Computed values

| Formula | Symmetry | System | Method | Result |
|---|---|---|---|---|
| trigonal Pb5Zn3S7Se | P3m1, No. 156 | - | DFT (PBE) | theoretical band gap 0.77 eV |
| HfSn2S3Se3 | - | 2D sheet | DFT (PBEsol) | hole mass (harmonic mean over directions) 0.209 m_e |